Simulation summary

Formula, Symmetry, Case, Functional, Remark, Result
Ba2CaMgZn2Se6, C2/m, -, r²SCAN, -, hole mass (harmonic mean over directions) 0.530 m_e; highest zone-centre vibration of the computed cell 253.3 cm⁻¹
Na2LiSbS4, P-42m, -, HSE06, doubtful, hole mass (harmonic mean over directions) 3.742 m_e
Be2CuInTe4, I-42m, -, PBEsol, -, hole mass (harmonic mean over directions) 0.217 m_e; shear modulus (Hill average) 27.86 GPa; Young's modulus (Hill average) 71.58 GPa; elastic constant C11 80.34 GPa; elastic constant C12 42.33 GPa
LiHTe, P2_1/m, -, r²SCAN, doubtful: it relaxed to a cell whose proportions differ from the given one's by over 8%, hole mass (harmonic mean over directions) 0.506 m_e; shear modulus (Hill average) 7.23 GPa; Young's modulus (Hill average) 18.22 GPa; Poisson's ratio (Hill average) 0.259; longitudinal speed of sound in a polycrystal 2.488 km/s
MgHgO2, R-3m, -, TASK, -, hole mass (harmonic mean over directions) 1.351 m_e
Sn4GeSe5, I4, -, TASK, -, hole mass (harmonic mean over directions) 0.189 m_e
LiSr2AgP2, P-6m2, -, AM05, -, hole mass (harmonic mean over directions) 0.140 m_e
NaAlS2, R-3m, -, MS-B86bl, -, hole mass (harmonic mean over directions) 0.779 m_e
rock-salt CsF, -, "+1.6% uniaxial strain along [001], other dimensions held", rSCAN, -, "hole mass (harmonic mean over directions) 1.973 m_e; energy relative to the unstrained cell 1.843 meV/atom; uniaxial stress, positive in tension 0.737 GPa"
FeTaO4, F222, -, r²SCAN-L, doubtful, hole mass (harmonic mean over directions) 1.770 m_e
AuRhO2, P6_3/mmc, -, LDA, -, hole mass (harmonic mean over directions) 3.823 m_e
Sr3Sc2Cu2O5Se2, I4/mmm, -, PBEsol, -, hole mass (harmonic mean over directions) 0.779 m_e; shear modulus (Hill average) 35.73 GPa; Young's modulus (Hill average) 95.40 GPa; elastic constant C11 181.1 GPa; elastic constant C12 94.60 GPa
BaGa2SeSTe2, Ama2, -, r²SCAN+D3(BJ)-ATM, -, hole mass (harmonic mean over directions) 0.635 m_e
Bi3SbS4Te2, Pm, -, r²SCAN+D3(BJ), doubtful, hole mass (harmonic mean over directions) 0.628 m_e
ordered Mg0.8Zn0.2S, R-3m, -, r²SCAN, -, hole mass (harmonic mean over directions) 0.971 m_e
Zn2SiO4, I-42m, -, TM, -, hole mass (harmonic mean over directions) 1.711 m_e
Ba4SbBr5, Immm, -, r²SCAN, -, hole mass (harmonic mean over directions) 0.723 m_e; highest zone-centre vibration of the computed cell 128.0 cm⁻¹
Cs3LiMoWO8, P3m1, -, AM05, doubtful, hole mass (harmonic mean over directions) 6.364 m_e
Mg2Sn4Te2SSe3, Cm, -, AK13, -, hole mass (harmonic mean over directions) 0.157 m_e
BaCdO2, R-3m, -, mBJ, doubtful, hole mass (harmonic mean over directions) 1.047 m_e
LuCaPO, R-3m, -, PBEsol, -, hole mass (harmonic mean over directions) 1.721 m_e; shear modulus (Hill average) 25.32 GPa; Young's modulus (Hill average) 66.68 GPa; elastic constant C11 92.08 GPa; elastic constant C12 51.32 GPa
La3InS6, R3, -, r²SCAN+D3(BJ), doubtful, hole mass (harmonic mean over directions) 2.079 m_e
Be2Mg2STe3, P-4m2, -, MS0, doubtful, hole mass (harmonic mean over directions) 0.594 m_e
KAuH2, R-3m, -, TASK, doubtful, hole mass (harmonic mean over directions) 4.873 m_e
Al6As5Sb, P3m1, -, LAK, -, hole mass (harmonic mean over directions) 0.301 m_e
GaAl4P2As3, Imm2, -, vdW-DF-cx, -, hole mass (harmonic mean over directions) 0.272 m_e
Ba3As2P4N8O6, P-1, -, MGGAC, doubtful, hole mass (harmonic mean over directions) 1.573 m_e
half-Heusler HfCoBi, F-43m, -, PBEsol, -, hole mass (harmonic mean over directions) 0.392 m_e; shear modulus (Hill average) 72.00 GPa; Young's modulus (Hill average) 184.2 GPa; elastic constant C11 265.9 GPa; elastic constant C12 75.61 GPa
LaGeTaO6, P-31c, -, r²SCAN+D3(BJ)-ATM, doubtful, hole mass (harmonic mean over directions) 4.303 m_e
PbMg2SeTe2, Cm, -, AM05, -, hole mass (harmonic mean over directions) 0.644 m_e
Cd2InSbO6, R3, -, PBEsol, -, hole mass (harmonic mean over directions) 2.244 m_e
Ga5BN6, P3m1, -, GAM, -, hole mass (harmonic mean over directions) 0.560 m_e